First-principles data

HSE06 predicts that the (100) surface of LaMnRuP2 (space group I-4m2) (4.0 Å film) has an electronic DOS in a window of about ±0.2 eV centered on the Fermi energy of 0.139 states/eV per atom, an electron spin polarization in an energy window around E$_{F}$ of 62.18 % and a maximum spin magnetic moment on a single atom of 3.202 Bohr magnetons.